Computed values

a-Ga-Zn-O (cation ratio Ga:Zn = 1:1), Ga atom (with a share of the trapped electrons; neighbours O at 1.89 and 1.96 Å; H at 1.64 Å; nearest metal Ga at 2.49 Å; 1.23 Å from the defect) at an O vacancy holding one H (charge -1; as H on metal; the missing O was bonded to 2 Ga and 1 Zn; nearest metals Ga at 1.2 Å, Ga at 1.8 Å, Zn at 2.1 Å, Ga at 3.4 Å and Ga at 3.7 Å) | r2SCAN (remark: a learned potential made the glass; metals trap two of the electrons) | ns(defect) − ns(no defect) within the same atom's sphere: 0.11
subsurface interstitial C under the TiN(100) surface, 1.4 C atoms/nm², most stable site 2.15 to 4.3 Å deep | r2SCAN+rVV10 on rescaled rev-vdW-DF2 geometries (remark: the same calculation in rev-vdW-DF2 missed its lab check on pure metals; a host atom moved far off its site; reference state: run without spin, though it may be magnetic) | E_rel with respect to C_ads: 2.69 eV
inward hopping of S atoms at the stepped (10-15) facet of Ru, θ_S = 1.0 atoms/nm², lowest surface minimum → lowest subsurface minimum ≤ 2.15 Å deep | BEEF-vdW + harmonic transition-state theory on rescaled rev-vdW-DF2 geometries and vibrations (remark: not checked against measurements; the saddle leads to a state with a displaced host atom) | log10 of the rate coefficient in 1/s at 200 °C: -36.2 | log10 of the rate coefficient in 1/s at 300 °C: -27.8 | log10 of the rate coefficient in 1/s at 400 °C: -21.8
Au(111) with no preadsorbed species, band of the antisymmetric N-C stretch of CH3 bonded to N (mixed with the rock of CH3 bonded to N; one mode per cell) at the reacting site after the step SiMe3(NMe2) → SiMe3* + NMe2*, computational cell 1.2 nm² in area | rev-vdW-DF2 (remark: such values missed their lab check in r2SCAN+rVV10; the real surface's full reconstruction is left out; the product may have lower forms) | harmonic frequency ω: 1123 cm⁻¹
O3 adsorbed on hydroxylated MgO(111), with 13.1 bridging OH per nm², coverage 1.09 per nm², intact | r2SCAN+rVV10 (remark: not checked against measurements; the gap nearly closes, so it's sensitive to the cell and method) | ΔE_ads (negative means binding): -0.71 eV
indium(III) phosphide (InP) (F-43m), ordered substitutional alloy with Ga occupying 1/8 of the In sites, cell formula In7GaP8, SG F-43m, charge 0, tensile axis [111], other σij = 0 | r2SCAN | length of the most stretched Ga–P bond at 12.5% tensile strain: 2.782 Å | length of the most stretched Ga–P bond at 13.8% tensile strain: 2.939 Å | length of the most stretched Ga–P bond at 15% tensile strain: 3.176 Å | length of the most stretched Ga–P bond at 17.5% tensile strain: 3.562 Å
rutile titania, Ga_Ti-v_O, net charge +1 e | r2SCAN | mean Bader charge on 2 O atoms at 3.7 Å from the defect centre: -1.19 e | Bader atomic charge at a single Ti site (distance to defect centre: 3.7 Å): 2.36 e | Bader atomic charge at a single O site (distance to defect centre: 3.8 Å): -1.17 e | Bader atomic charge at a single O site (distance to defect centre: 4.3 Å): -1.12 e | Bader atomic charge at a single Ti site (distance to defect centre: 4.6 Å): 2.36 e | Bader atomic charge at a single O site (distance to defect centre: 4.9 Å): -1.15 e
a-In-Zn-O (cation ratio In:Zn = 1:3), O atom (bonded to 4 Zn; 2.98 Å from the defect) at an O vacancy holding one H (charge +1; as H on metal; the missing O was bonded to 2 In and 2 Zn; nearest metals Zn at 1.9 Å, Zn at 2.2 Å, In at 2.4 Å, In at 2.4 Å and Zn at 3.1 Å) | r2SCAN (remark: such values missed their lab check; a learned potential made the glass) | NQCC C_Q for ¹⁷O: 1.79 MHz | EFG tensor asymmetry: 0.78
a-Si3N4 with 4.3 NH2 sites/nm² and 4.3 NH sites/nm², band of the rock of NH2 bonded to Si (the higher in wavenumber of 2 such; one mode per cell) at the reacting site before the step N-H* + SiMe3(NMe2) → N-SiMe3* + HNMe2, computational cell 1.2 nm² in area | PBEsol (remark: not checked against measurements; one small patch, and a learned potential made the glass; rough, from few k-points) | infrared intensity per cell, sum of the two in-plane polarizations: 160 km/mol
a-HfAl2O5, reaction Al-O + H2 → Al-H + H-O of one molecule with one Al-O bond, single reaction site picked for a low TS: breaking bond 1.8 Å, first shell of attacked Al 4 O, first shell of leaving O 3 Al, angles to the bond at leaving atom 120° and 131° | rev-vdW-DF2 on r2SCAN+rVV10 geometries (remark: not checked against measurements; a learned potential made the glass; other bonds change too; the search is unsure in glasses with a metal; includes a lasting rearrangement of the glass) | E(pre-reaction complex) − E(empty glass) − E(free molecule): 0.70 eV
aqueous cleavage of the Si-Si bond of Si(OH)-Si at a corner of a ten-atom cage cut from silicon and capped with H, as on a (111) face (a cluster model of silicon) by F⁻ with NH4⁺, microsolvated by 3 additional H2O, c(preassociated etchant) = 1 mol/L, associative path | ωB97M-V/SMD//B3LYP-D4 (remark: this method missed its lab check; the change with temperature is unreliable) | effective activation Gibbs energy at 80 °C (maximum rise above the lowest preceding minimum, reactants included): 79.2 kJ/mol | lg(k/s⁻¹) per bond from Eyring theory at 80 °C and c(preassociated etchant) = 1 mol/L: 1.2
indium(III) antimonide (InSb), Bi_In | DD-RSH-CAM (remark: a further charge may be stable; a lower state may be missing; this method missed its lab check) | highest stable charge q: 1 e